First-principles data

Compound & Space group & Method & Result \\
\hline
AgTi4Se8 & R-3m & r²SCAN & intraband plasma frequency 1.76 eV; root-mean-square Fermi velocity 2.77 ×10⁵ m/s; product of electrical resistivity ρ and carrier mean free path λ 47.2 ×10⁻¹⁶ Ω m²; ω$_p$,min 0.47 eV; plasma frequency along the direction where it is highest 2.13 eV; resistivity scaling figure of merit ρλ for the best axis 32.6 ×10⁻¹⁶ Ω m² \\
LaMgSi & P4/nmm & r²SCAN & intraband plasma frequency 2.08 eV; root-mean-square Fermi velocity 3.79 ×10⁵ m/s; product of electrical resistivity ρ and carrier mean free path λ 46.1 ×10⁻¹⁶ Ω m²; ω$_p$,min 1.75 eV; plasma frequency along the direction where it is highest 2.22 eV; resistivity scaling figure of merit ρλ for the best axis 40.2 ×10⁻¹⁶ Ω m² \\
cubic ScMgZn$_2$ & Fm-3m, cubic & r²SCAN & intraband plasma frequency 5.70 eV; root-mean-square Fermi velocity 8.24 ×10⁵ m/s; product of electrical resistivity ρ and carrier mean free path λ 12.6 ×10⁻¹⁶ Ω m² \\
monoclinic Th$_2$CoNi & P2$_1$/m, monoclinic & r²SCAN & intraband plasma frequency 4.75 eV; root-mean-square Fermi velocity 5.44 ×10⁵ m/s; product of electrical resistivity ρ and carrier mean free path λ 12.4 ×10⁻¹⁶ Ω m²; ω$_p$,min 3.86 eV; plasma frequency along the direction where it is highest 5.45 eV; resistivity scaling figure of merit ρλ for the best axis 9.47 ×10⁻¹⁶ Ω m² \\
orthorhombic Sc$_3$Zr$_{13}$ & Amm2, orthorhombic & r²SCAN & intraband plasma frequency 2.70 eV; root-mean-square Fermi velocity 3.02 ×10⁵ m/s; product of electrical resistivity ρ and carrier mean free path λ 22.7 ×10⁻¹⁶ Ω m²; ω$_p$,min 2.42 eV; plasma frequency along the direction where it is highest 2.98 eV; resistivity scaling figure of merit ρλ for the best axis 19.3 ×10⁻¹⁶ Ω m² \\
Cu5Au5Zn2 & C2/m & r²SCAN & intraband plasma frequency 7.06 eV; root-mean-square Fermi velocity 10.3 ×10⁵ m/s; product of electrical resistivity ρ and carrier mean free path λ 10.7 ×10⁻¹⁶ Ω m²; ω$_p$,min 6.47 eV; plasma frequency along the direction where it is highest 7.69 eV; resistivity scaling figure of merit ρλ for the best axis 9.33 ×10⁻¹⁶ Ω m² \\
CaMg2Ag & Cmcm & r²SCAN & intraband plasma frequency 4.97 eV; root-mean-square Fermi velocity 6.76 ×10⁵ m/s; product of electrical resistivity ρ and carrier mean free path λ 14.6 ×10⁻¹⁶ Ω m²; ω$_p$,min 3.98 eV; plasma frequency along the direction where it is highest 5.41 eV; resistivity scaling figure of merit ρλ for the best axis 12.5 ×10⁻¹⁶ Ω m² \\
B2 YIn & - & r²SCAN & intraband plasma frequency 3.75 eV; root-mean-square Fermi velocity 5.53 ×10⁵ m/s; product of electrical resistivity ρ and carrier mean free path λ 22.5 ×10⁻¹⁶ Ω m² \\
CoRh2Pt3 & P21/m & r²SCAN & intraband plasma frequency 4.87 eV; root-mean-square Fermi velocity 3.68 ×10⁵ m/s; product of electrical resistivity ρ and carrier mean free path λ 8.93 ×10⁻¹⁶ Ω m²; ω$_p$,min 4.47 eV; plasma frequency along the direction where it is highest 5.31 eV; resistivity scaling figure of merit ρλ for the best axis 7.47 ×10⁻¹⁶ Ω m² \\
Ti4Ta2NbMo2 & P-1 & r²SCAN & intraband plasma frequency 3.93 eV; root-mean-square Fermi velocity 2.95 ×10⁵ m/s; product of electrical resistivity ρ and carrier mean free path λ 10.3 ×10⁻¹⁶ Ω m²; ω$_p$,min 3.55 eV; plasma frequency along the direction where it is highest 4.54 eV; resistivity scaling figure of merit ρλ for the best axis 7.92 ×10⁻¹⁶ Ω m² \\
monoclinic Cu$_3$Te$_4$ & C2/m, monoclinic & r2SCAN+rVV10 & intraband plasma frequency 4.02 eV; root-mean-square Fermi velocity 5.85 ×10⁵ m/s; product of electrical resistivity ρ and carrier mean free path λ 19.2 ×10⁻¹⁶ Ω m²; ω$_p$,min 2.57 eV; plasma frequency along the direction where it is highest 5.06 eV; resistivity scaling figure of merit ρλ for the best axis 13.1 ×10⁻¹⁶ Ω m² \\
PtBiSb & P213 & r²SCAN & intraband plasma frequency 2.22 eV; root-mean-square Fermi velocity 4.96 ×10⁵ m/s; product of electrical resistivity ρ and carrier mean free path λ 56.6 ×10⁻¹⁶ Ω m² \\
orthorhombic BaAuZn$_2$Al & Imm2, orthorhombic & r²SCAN & intraband plasma frequency 4.54 eV; root-mean-square Fermi velocity 5.81 ×10⁵ m/s; product of electrical resistivity ρ and carrier mean free path λ 15.8 ×10⁻¹⁶ Ω m²; ω$_p$,min 3.96 eV; plasma frequency along the direction where it is highest 4.96 eV; resistivity scaling figure of merit ρλ for the best axis 13.4 ×10⁻¹⁶ Ω m² \\
rhombohedral CaPd$_4$In$_2$Ga & R-3m, rhombohedral & r²SCAN & intraband plasma frequency 5.83 eV; root-mean-square Fermi velocity 8.47 ×10⁵ m/s; product of electrical resistivity ρ and carrier mean free path λ 13.1 ×10⁻¹⁶ Ω m²; ω$_p$,min 4.63 eV; plasma frequency along the direction where it is highest 6.34 eV; resistivity scaling figure of merit ρλ for the best axis 11.2 ×10⁻¹⁶ Ω m² \\
Zr3RhPt2Al3 & P-62m & r²SCAN & intraband plasma frequency 3.59 eV; root-mean-square Fermi velocity 4.28 ×10⁵ m/s; product of electrical resistivity ρ and carrier mean free path λ 17.3 ×10⁻¹⁶ Ω m²; ω$_p$,min 1.87 eV; plasma frequency along the direction where it is highest 5.63 eV; resistivity scaling figure of merit ρλ for the best axis 7.42 ×10⁻¹⁶ Ω m² \\
monoclinic La$_3$Ag$_4$In$_2$ & C2/m, monoclinic & r²SCAN & intraband plasma frequency 3.23 eV; root-mean-square Fermi velocity 3.65 ×10⁵ m/s; product of electrical resistivity ρ and carrier mean free path λ 19.2 ×10⁻¹⁶ Ω m²; ω$_p$,min 2.69 eV; plasma frequency along the direction where it is highest 3.52 eV; resistivity scaling figure of merit ρλ for the best axis 16.8 ×10⁻¹⁶ Ω m² \\
La2Ir & P-3m1 & r2SCAN+rVV10 & intraband plasma frequency 3.74 eV; root-mean-square Fermi velocity 4.82 ×10⁵ m/s; product of electrical resistivity ρ and carrier mean free path λ 18.4 ×10⁻¹⁶ Ω m²; ω$_p$,min 3.72 eV; plasma frequency along the direction where it is highest 3.76 eV; resistivity scaling figure of merit ρλ for the best axis 16.7 ×10⁻¹⁶ Ω m² \\
Y3ScZn2 & Pmc21 & r²SCAN & intraband plasma frequency 1.31 eV; root-mean-square Fermi velocity 2.43 ×10⁵ m/s; product of electrical resistivity ρ and carrier mean free path λ 75.1 ×10⁻¹⁶ Ω m²; ω$_p$,min 1.17 eV; plasma frequency along the direction where it is highest 1.46 eV; resistivity scaling figure of merit ρλ for the best axis 59.3 ×10⁻¹⁶ Ω m² \\
orthorhombic La$_4$Pt$_2$In & Pbam, orthorhombic & r²SCAN & intraband plasma frequency 2.37 eV; root-mean-square Fermi velocity 3.08 ×10⁵ m/s; product of electrical resistivity ρ and carrier mean free path λ 29.1 ×10⁻¹⁶ Ω m²; ω$_p$,min 1.99 eV; plasma frequency along the direction where it is highest 2.92 eV; resistivity scaling figure of merit ρλ for the best axis 20.0 ×10⁻¹⁶ Ω m² \\
Ti2AgAl & P4/mmm & r²SCAN & intraband plasma frequency 3.76 eV; root-mean-square Fermi velocity 3.91 ×10⁵ m/s; product of electrical resistivity ρ and carrier mean free path λ 15.0 ×10⁻¹⁶ Ω m²; ω$_p$,min 2.03 eV; plasma frequency along the direction where it is highest 4.38 eV; resistivity scaling figure of merit ρλ for the best axis 11.5 ×10⁻¹⁶ Ω m² \\
Ta2BC & Cmcm & r²SCAN & intraband plasma frequency 5.10 eV; root-mean-square Fermi velocity 6.02 ×10⁵ m/s; product of electrical resistivity ρ and carrier mean free path λ 12.6 ×10⁻¹⁶ Ω m²; ω$_p$,min 4.94 eV; plasma frequency along the direction where it is highest 5.30 eV; resistivity scaling figure of merit ρλ for the best axis 12.3 ×10⁻¹⁶ Ω m² \\
monoclinic PdZn & C2/m, monoclinic & r²SCAN & intraband plasma frequency 6.96 eV; root-mean-square Fermi velocity 10.2 ×10⁵ m/s; product of electrical resistivity ρ and carrier mean free path λ 10.7 ×10⁻¹⁶ Ω m²; ω$_p$,min 5.99 eV; plasma frequency along the direction where it is highest 8.11 eV; resistivity scaling figure of merit ρλ for the best axis 8.15 ×10⁻¹⁶ Ω m² \\
tetragonal Y$_2$Pd$_4$GaAl$_3$ & P-4m2, tetragonal & r²SCAN & intraband plasma frequency 5.13 eV; root-mean-square Fermi velocity 5.66 ×10⁵ m/s; product of electrical resistivity ρ and carrier mean free path λ 11.0 ×10⁻¹⁶ Ω m²; ω$_p$,min 3.86 eV; plasma frequency along the direction where it is highest 5.67 eV; resistivity scaling figure of merit ρλ for the best axis 8.97 ×10⁻¹⁶ Ω m² \\
orthorhombic RhSn$_2$ & Cmce, orthorhombic & r²SCAN & intraband plasma frequency 3.79 eV; root-mean-square Fermi velocity 6.22 ×10⁵ m/s; product of electrical resistivity ρ and carrier mean free path λ 22.7 ×10⁻¹⁶ Ω m²; ω$_p$,min 1.86 eV; plasma frequency along the direction where it is highest 4.46 eV; resistivity scaling figure of merit ρλ for the best axis 16.8 ×10⁻¹⁶ Ω m² \\
Tb2FeSi2 & C2/m & r²SCAN & intraband plasma frequency 1.18 eV; root-mean-square Fermi velocity 1.59 ×10⁵ m/s; product of electrical resistivity ρ and carrier mean free path λ 61.3 ×10⁻¹⁶ Ω m²; ω$_p$,min 1.07 eV; plasma frequency along the direction where it is highest 1.32 eV; resistivity scaling figure of merit ρλ for the best axis 49.0 ×10⁻¹⁶ Ω m² \\
Ti5AgZn6 & Immm & r²SCAN & intraband plasma frequency 2.81 eV; root-mean-square Fermi velocity 2.95 ×10⁵ m/s; product of electrical resistivity ρ and carrier mean free path λ 19.9 ×10⁻¹⁶ Ω m²; ω$_p$,min 1.61 eV; plasma frequency along the direction where it is highest 3.96 eV; resistivity scaling figure of merit ρλ for the best axis 10.5 ×10⁻¹⁶ Ω m² \\
cubic FeTe$_2$ (iron ditelluride) & Pa-3, cubic & r²SCAN & intraband plasma frequency 1.70 eV; root-mean-square Fermi velocity 2.40 ×10⁵ m/s; product of electrical resistivity ρ and carrier mean free path λ 46.0 ×10⁻¹⁶ Ω m² \\
UCe$_2$Sr$_3$P$_6$ & C2/m & r2SCAN+rVV10 & intraband plasma frequency 0.17 eV; root-mean-square Fermi velocity 0.15 ×10⁵ m/s; product of electrical resistivity ρ and carrier mean free path λ 262 ×10⁻¹⁶ Ω m²; ω$_p$,min 0.04 eV; plasma frequency along the direction where it is highest 0.22 eV; resistivity scaling figure of merit ρλ for the best axis 169 ×10⁻¹⁶ Ω m² \\
cubic HoPt$_3$ & Pm-3m, cubic & r²SCAN & intraband plasma frequency 4.98 eV; root-mean-square Fermi velocity 4.67 ×10⁵ m/s; product of electrical resistivity ρ and carrier mean free path λ 10.7 ×10⁻¹⁶ Ω m² \\
Ni(O2)2(SO4)2 & P-1 & r2SCAN+rVV10 & intraband plasma frequency 0.26 eV; root-mean-square Fermi velocity 0.29 ×10⁵ m/s; product of electrical resistivity ρ and carrier mean free path λ 238 ×10⁻¹⁶ Ω m²; ω$_p$,min 0.03 eV; plasma frequency along the direction where it is highest 0.42 eV; resistivity scaling figure of merit ρλ for the best axis 96.3 ×10⁻¹⁶ Ω m² \\
rhombohedral Mn$_3$VSe$_8$ & R-3m, rhombohedral & r2SCAN+rVV10 & intraband plasma frequency 1.48 eV; root-mean-square Fermi velocity 2.51 ×10⁵ m/s; product of electrical resistivity ρ and carrier mean free path λ 64.7 ×10⁻¹⁶ Ω m²; ω$_p$,min 1.21 eV; plasma frequency along the direction where it is highest 1.59 eV; resistivity scaling figure of merit ρλ for the best axis 54.3 ×10⁻¹⁶ Ω m² \\
rhombohedral CsPt(PO$_4$)$_2$ & R-3, rhombohedral & r²SCAN & intraband plasma frequency 0.76 eV; root-mean-square Fermi velocity 1.04 ×10⁵ m/s; product of electrical resistivity ρ and carrier mean free path λ 127 ×10⁻¹⁶ Ω m²; ω$_p$,min 0.18 eV; plasma frequency along the direction where it is highest 0.93 eV; resistivity scaling figure of merit ρλ for the best axis 89.7 ×10⁻¹⁶ Ω m² \\